{"formula": "gamma-Au5Zn8", "sg": "I-43m", "case": "(100) surface, ending in Au over 2 Zn and, on the other side, ending in Au2Zn4 over Au2Zn4", "xc": "r²SCAN", "surface energy averaged over both terminations [J/m2]": 1.00, "average tensile surface stress (τ11 + τ22)/2 [N/m]": 0.8}
{"formula": "Ti2NbSi6(110) surface", "sg": "C222, No. 21", "case": "top layer Ti, then 2 Si and, on the other side, top layer 2 Si, then Si", "xc": "r²SCAN", "surface energy averaged over both terminations [J/m2]": 2.08, "average tensile surface stress (τ11 + τ22)/2 [N/m]": 0.5}
{"formula": "Zr2NbPd", "sg": "P4/mmm", "case": "(100) surface, ending in NbPd over 2 Zr and, on the other side, ending in 2 Zr over NbPd", "xc": "r²SCAN", "surface energy averaged over both terminations [J/m2]": 2.13, "average tensile surface stress (τ11 + τ22)/2 [N/m]": 1.1}
{"formula": "CuBSeS(221) surface", "sg": "Cc, No. 9", "case": "top layer Se, then CuB2SeS and, on the other side, top layer CuS, then CuB2SeS", "xc": "r²SCAN", "surface energy averaged over both terminations [J/m2]": 0.40, "lowest empty surface level below the bottom of the conduction band [eV]": 0.76, "average tensile surface stress (τ11 + τ22)/2 [N/m]": 0.3}
{"formula": "Y4ScRh5(001) surface", "sg": "P4/mmm, No. 123", "case": "top layer a half-occupied layer of Y, then Rh, Y, Rh, Y, Rh and Y and, on the other side, top layer a half-occupied layer of Y, then Rh and Sc", "xc": "r²SCAN", "surface energy averaged over both terminations [J/m2]": 1.77, "average tensile surface stress (τ11 + τ22)/2 [N/m]": 3.7}
{"formula": "Sr4Fe3RuO12(100) surface", "sg": "P4/mmm, No. 123", "case": "top layer a half-occupied layer of O, then Sr2FeRuO2 and, on the other side, top layer a half-occupied layer of O, then Sr2Fe2O2", "xc": "r²SCAN", "surface energy averaged over both terminations [J/m2]": 1.18, "average tensile surface stress (τ11 + τ22)/2 [N/m]": 0.7}
{"formula": "SrRuO3(110) surface", "sg": "I4/mcm, No. 140", "case": "top layer Sr2O2, then O and, on the other side, top layer O, then Ru2O2", "xc": "r²SCAN", "surface energy averaged over both terminations [J/m2]": 1.33, "average tensile surface stress (τ11 + τ22)/2 [N/m]": 2.0}
{"formula": "HfTaCr4(100) surface", "sg": "F-43m, No. 216", "case": "top layer a half-occupied layer of Hf, then 2 Cr", "xc": "r²SCAN", "surface energy averaged over both terminations [J/m2]": 3.52, "average tensile surface stress (τ11 + τ22)/2 [N/m]": 4.0}
{"formula": "HgCd2SeS2", "sg": "Cmc21", "case": "(100) surface, ending in CdS over CdS and, on the other side, ending in HgSe over CdS", "xc": "r2SCAN+rVV10", "surface energy averaged over both terminations [J/m2]": 0.39, "average tensile surface stress (τ11 + τ22)/2 [N/m]": 0.3}
{"formula": "Y3Ag2Au(100) surface", "sg": "P4/mmm, No. 123", "case": "top layer 3 Y, then Ag2Au and, on the other side, top layer Ag2Au, then 3 Y", "xc": "r²SCAN", "surface energy averaged over both terminations [J/m2]": 1.31, "average tensile surface stress (τ11 + τ22)/2 [N/m]": 0.6}
{"formula": "WMoFeB2", "sg": "Imm2", "case": "(001) surface, ending in FeB2 over Mo and, on the other side, ending in W over Mo", "xc": "r²SCAN", "surface energy averaged over both terminations [J/m2]": 3.53, "average tensile surface stress (τ11 + τ22)/2 [N/m]": 2.9}
{"formula": "Nb9PdAs7(10-10) surface", "sg": "P-6, No. 174", "case": "top layer Nb (out of NbAs), then Nb and, on the other side, top layer As (out of NbAs), then As", "xc": "r²SCAN", "surface energy averaged over both terminations [J/m2]": 1.71, "average tensile surface stress (τ11 + τ22)/2 [N/m]": 0.1}
{"formula": "SrAu2Al3(001) surface", "sg": "C2/m, No. 12", "case": "top layer a half-occupied layer of Sr, then Al and, on the other side, top layer a half-occupied layer of Sr, then Au", "xc": "r²SCAN", "surface energy averaged over both terminations [J/m2]": 1.05, "average tensile surface stress (τ11 + τ22)/2 [N/m]": 0.5}
{"formula": "L21 ScPd2Al(111) surface", "case": "top layer a half-occupied layer of Pd, then Sc and, on the other side, top layer a half-occupied layer of Pd, then Al", "xc": "r²SCAN", "surface energy averaged over both terminations [J/m2]": 1.62, "average tensile surface stress (τ11 + τ22)/2 [N/m]": 1.5}
{"formula": "MgGa2SnAs4(101) surface", "sg": "I-42m, No. 121", "case": "top layer a half-occupied layer of As, then Mg and, on the other side, top layer a half-occupied layer of As, then Ga, As and Sn", "xc": "r2SCAN+rVV10", "surface energy averaged over both terminations [J/m2]": 1.01, "average tensile surface stress (τ11 + τ22)/2 [N/m]": 1.2}
{"formula": "Sn4Te3Se", "sg": "Cmmm", "case": "(001) surface, ending in Sn2Te2 over Sn2TeSe and, on the other side, ending in Sn2TeSe over Sn2Te2", "xc": "r2SCAN+rVV10", "surface energy averaged over both terminations [J/m2]": 0.43, "average tensile surface stress (τ11 + τ22)/2 [N/m]": 0.5}